| crystal | symmetry | system | functional | remark | pair interaction energy (negative = attractive) [eV] |
|---|---|---|---|---|---|
| Ta9MoNb2C6 | P3m1, No. 156 | middle pair | CHGNet 0.3.0 (machine-learned potential) | - | -0.019 |
| Cd4Zn3SeS6 | C2, No. 5 | two dopants in close proximity | r2SCAN+SOC | doubtful: it includes the strain energy of another functional's geometry | -0.013 |
| Ga12Al6O2N13As3 | P31m | middle pair | r2SCAN+D4 | doubtful: the cells may differ in a second way, such as a distortion that only some of them made, so their differences needn't come from the stated change | -1.916 |
| HfMo11Ge4 | Immm, No. 71 | two dopants in close proximity | r2SCAN+SOC | doubtful: it includes the strain energy of another functional's geometry | 0.417 |
| Zr6NiSi5 | P-1, No. 2 | distant dopant pair | PET-OMat-S (machine-learned potential) | - | 0.155 |
| Hf2Pt8AlNi5 | P1, No. 1 | distant dopant pair | PBEsol | doubtful: the cells may differ in a second way, such as a distortion that only some of them made, so their differences needn't come from the stated change | 1.376 |
| Ag2In9Pb | Cm, No. 8 | two dopants in close proximity | r2SCAN | doubtful: the k-mesh, or the interpolation on it, may be too coarse | -0.051 |
| La6Au3Cd2Cu10Sn9 | C2, No. 5 | two dopants in close proximity | PBEsol | doubtful | -0.173 |
| W2Mo2Si6GeC9 | Cm, No. 8 | distant dopant pair | PET-OMAD-S (machine-learned potential) | doubtful: the cell's symmetry or starting geometry may have kept it from a lower structure | -0.030 |
| Zr6PS9Te2 | - | sheet, far pair | r2SCAN+SOC | doubtful: it includes the strain energy of another functional's geometry | -0.620 |
| Sc11Ti2Cu13O26 | P1, No. 1 | distant dopant pair | r2SCAN+D3(BJ)-ATM | doubtful: it includes the strain energy of another functional's geometry | -0.576 |
| Ca3Zr3Te3S2O16 | P1, No. 1 | two dopants in close proximity | r2SCAN | - | 0.250 |